Pb₂ScTaO₆ (P4/mmm), at 8 GPa | LAK | volume 13.2 Å^3/atom
Fe₄CoNi (Pm) | PW91 | net magnetization 2.02 μ_B/atom
InGaAlP₃ (P3m1) | DFT-PBEsol | volume 21.9 Å^3/atom
CaMnSe₂ (I4₁/amd) | DFT-PBE | bulk modulus 56 GPa
WVSeTe3 (P3m1), on the lattice of WMoSeTe3 | DFT-PBE | net magnetization 0.14 μ_B/atom
Ba2ZrTiO6 (Amm2) | DFT (LDA) | electron effective mass 0.71 m_e
ordered TiGa₀.₅Al₀.₅ (Cmmm), -0.75% uniaxial strain along [010] | DFT-PBE (remark: without LO-TO splitting) | highest optical phonon frequency at Γ 335 cm-1
TiNbCSi (R3m) | SCAN | DOS near EF (about ±0.2 eV) 0.553 states/eV per atom | average electron speed at the Fermi level 4.516 10⁵ m/s
GeTe, atomically thin sheet | DFT-PBE | average two-dimensional elastic modulus E2D 37.50 N/m
MgO2 (P42/mnm) | DFT-PBEsol (remark: doubtful: it includes the strain energy of another functional's geometry) | ΔE (vs. R-3m phase) 850.5 meV atom⁻¹
Ta6PtAl (P-4m2) | PET-OMat-S (machine-learned potential) | second-order elastic constant C44 55.99 GPa
Ba2V3O9 (P21) | DFT-r2SCAN | net magnetization 0.07 μ_B/atom
hcp Cu (P6₃/mmc) | DFT-PBEsol | bulk modulus 164 GPa; vs lab value: Cu (Fm-3m): bulk modulus = 140 GPa (cold-drawn)
MnP-type ZrTe (Pnma) | MACE-MPA-0 (machine-learned potential) | formation enthalpy -0.90 eV atom⁻¹
ordered Zr₀.₂₅Ti₀.₇₅Si (P2₁/m), +2.25% uniaxial strain along [010], other dimensions held | DFT-r2SCAN | elastic strain energy 6.040 meV atom⁻¹ | uniaxial stress (tension positive) 5.782 GPa
Ge₃SSe₂ (Immm) | DFT-r2SCAN | formation enthalpy -0.13 eV atom⁻¹
ordered Sc₀.₅In₀.₅N (R-3m) | SevenNet-l3i5 (machine-learned potential) | volume 12.3 Å^3/atom
Li2SnBr4Cl2 (I4/mmm) | MACE-MPA-0 (machine-learned potential) | formation enthalpy -1.08 eV atom⁻¹
LaZrNO₂ (Pmma) | MACE-MPA-0 (machine-learned potential) | formation enthalpy -2.71 eV atom⁻¹
CdMn₃Se₄ (P3m1), +2.4% biaxial strain in the (0001) plane, other dimensions held | DFT-r2SCAN | net magnetization 1.88 μ_B/atom
CaPbZr₂O₆ (I-42m) | RPBE | computed band-gap energy 3.43 eV
GaAlNP (P3m1), +0.8% biaxial strain in the (0001) plane | DFT-r2SCAN | elastic strain energy 1.489 meV atom⁻¹ | average in-plane stress (tensile positive) 1.939 GPa
Sb₂STe₂, atomically thin sheet, -0.75% biaxial strain in its plane | DFT-HSE06 (remark: doubtful) | conduction band minimum below the vacuum level 3.76 eV
hcp Tm (P63/mmc), -1% uniaxial strain along [11-20] | PET-OMat-S (machine-learned potential) | elastic strain energy 0.527 meV atom⁻¹ | uniaxial stress (tension positive) -0.577 GPa